formula  symmetry  case  functional  remark  result
lanthanum hexaboride  Pm-3m  -  rev-vdW-DF2  -  density of states within about 0.2 eV of the Fermi level 0.135 states/eV per atom
hcp titanium  -  +3.6% shear strain between [0001] and [1-100]  r2SCAN  -  density of states within about 0.2 eV of the Fermi level 0.925 states/eV per atom; mean Fermi velocity 3.062 10⁵ m/s; energy relative to the unstrained cell 3.865 meV/atom; shear stress 1.949 GPa
Ir2CoAl  P3m1  -  LDA (VWN)  -  density of states within about 0.2 eV of the Fermi level 1.126 states/eV per atom; mean Fermi velocity 2.700 10⁵ m/s; spin polarisation near the Fermi level -2.29 %; largest spin moment on one atom 0.874 μB
ZnCu2  I4/mmm  -  PBE  -  density of states within about 0.2 eV of the Fermi level 0.281 states/eV per atom
ordered Sn0.4Si0.6  R3m  -  PBE  doubtful  density of states within about 0.2 eV of the Fermi level 0.023 states/eV per atom
tungsten  -  -  PBE  -  density of states within about 0.2 eV of the Fermi level 0.447 states/eV per atom; mean Fermi velocity 7.998 10⁵ m/s
LiAuSb  P4/nmm  -  PBEsol  -  density of states within about 0.2 eV of the Fermi level 0.474 states/eV per atom
ZrMoS4  Cm  on the lattice of TiMoS4  PBE+D3(BJ)  -  density of states within about 0.2 eV of the Fermi level 0.510 states/eV per atom
InNi3  I4/mmm  -  PBE  doubtful  density of states within about 0.2 eV of the Fermi level 1.079 states/eV per atom
rock-salt hafnium mononitride  -  -1.5% biaxial strain in the (001) plane  LDA+SOC  -  density of states within about 0.2 eV of the Fermi level 0.291 states/eV per atom; mean Fermi velocity 10.99 10⁵ m/s
LuPt2Si2  I4/mmm  -  PBEsol  -  density of states within about 0.2 eV of the Fermi level 0.591 states/eV per atom
CeRu2Si2  I4/mmm  -1% biaxial strain in the (001) plane  PBE  doubtful  density of states within about 0.2 eV of the Fermi level 1.068 states/eV per atom